DFT results

PBEsol on HSE06 geometries run on magnesium monoxide (MgO) (No. 225), (B_Mg–Sc_Mg) defect complex, charge +1, spin 1/2, about Cs symmetry, nucleus: O with 4 Mg at 1.98 to 2.12 Å and 1 Sc at 2.04 Å, 2.76 Å from the atom with the most spin, mean of 2 alike finished: isotropic ¹⁷O hyperfine coupling a = -46.7 MHz, axial ¹⁷O hyperfine coupling b (A∥ = a + 2b) = -4.42 MHz, quadrupole coupling eQVzz/h of ¹⁷O = 1.25 MHz, net spin on the atom (in its Voronoi cell) = 0.043 electrons
PBEsol on HSE06 geometries run on wurtzite zinc monoxide, (Cu_Zn–Na_Zn) defect complex, charge -1, spin 1/2, about Cs symmetry, nucleus: O with 3 Zn at 1.96 to 1.98 Å and 1 Cu at 1.99 Å, 1.99 Å from the atom with the most spin finished: isotropic ¹⁷O hyperfine coupling a = -6.13 MHz, axial ¹⁷O hyperfine coupling b (A∥ = a + 2b) = -8.39 MHz, quadrupole coupling eQVzz/h of ¹⁷O = -0.97 MHz, net spin on the atom (in its Voronoi cell) = 0.049 electrons
HSE06 run on monoclinic zirconium(IV) oxide (No. 14), (Si_Zr–O_i) defect complex, charge +1, spin 1/2, about C1 symmetry, nucleus: O with 1 O at 1.32 Å, 1 Si at 1.85 Å and 1 Zr at 2.71 Å, part of the defect and with the most spin finished: isotropic ¹⁷O hyperfine coupling a = -48.1 MHz, axial ¹⁷O hyperfine coupling b (A∥ = a + 2b) = -95.9 MHz, net spin on the atom (in its Voronoi cell) = 0.524 electrons, net s spin on the atom (in its PAW sphere) = 0.009 electrons, net p spin on the atom (in its PAW sphere) = 0.457 electrons
PBEsol on HSE06 geometries run on zircon (ZrSiO4), (F_O–H_i) defect complex, charge +1, spin 1/2, about C1 symmetry, nucleus: O with 1 Si at 1.61 Å and 2 Zr at 2.20 to 2.23 Å, 2.2 Å from the atom with the most spin (remark: this charge is never the stable one) finished: isotropic ¹⁷O hyperfine coupling a = 2.48 MHz, axial ¹⁷O hyperfine coupling b (A∥ = a + 2b) = -1.68 MHz, net spin on the atom (in its Voronoi cell) = 0.034 electrons
HSE06 run on β-Ga2O3 (C2/m), Ca on Ga's site next to Hf on Ga's site, charge +1, spin 1/2, on the Ga site with 6 O at a mean 2.00 Å and the Ga site with 6 O at a mean 2.00 Å, about C1 symmetry, nucleus: O with 3 Ga at 1.84 to 1.97 Å, 2.77 Å from the atom with the most spin finished: isotropic ¹⁷O hyperfine coupling a = -14.4 MHz, axial ¹⁷O hyperfine coupling b (A∥ = a + 2b) = -11.8 MHz, quadrupole coupling eQVzz/h of ¹⁷O = 4.17 MHz, field-gradient asymmetry η = 0.49, net spin on the atom (in its Voronoi cell) = 0.066 electrons, net s spin on the atom (in its PAW sphere) = 0.002 electrons
DD-PBE0 on HSE06 geometries run on tetragonal rutile tin(IV) oxide, point defect Tc_Sn, charge +2, spin 1/2, about D2h symmetry, nucleus: O with 3 Sn at 2.04 to 2.07 Å, 5.67 Å from the atom with the most spin, mean of 4 alike finished: isotropic ¹⁷O hyperfine coupling a = -0.45 MHz, axial ¹⁷O hyperfine coupling b (A∥ = a + 2b) = -0.20 MHz, quadrupole coupling eQVzz/h of ¹⁷O = 6.65 MHz, net spin on the atom (in its Voronoi cell) = 0.001 electrons
PBEsol on HSE06 geometries run on hafnon (hafnium(IV) silicate), (Y_Hf–Va_O) defect complex, charge 0, spin 1/2, about Cs symmetry, nucleus: O with 1 Si at 1.62 Å, 1 Hf at 2.11 Å and 1 Y at 2.33 Å, 3.5 Å from the atom with the most spin, mean of 2 alike (remark: this charge is never the stable one) finished: isotropic ¹⁷O hyperfine coupling a = -3.64 MHz, axial ¹⁷O hyperfine coupling b (A∥ = a + 2b) = -1.88 MHz, quadrupole coupling eQVzz/h of ¹⁷O = -2.97 MHz, net spin on the atom (in its Voronoi cell) = 0.020 electrons
PBEsol on HSE06 geometries run on α-Al2O3 (R-3c), Mg on Al's site next to interstitial Cu, charge +1, spin 1/2, about C1 symmetry, nucleus: O with 3 Al at 1.86 to 2.04 Å, 1 Cu at 1.95 Å and 1 Mg at 2.08 Å, 1.95 Å from the atom with the most spin finished: isotropic ¹⁷O hyperfine coupling a = -27.1 MHz, axial ¹⁷O hyperfine coupling b (A∥ = a + 2b) = -16.8 MHz, quadrupole coupling eQVzz/h of ¹⁷O = -2.28 MHz, net spin on the atom (in its Voronoi cell) = 0.095 electrons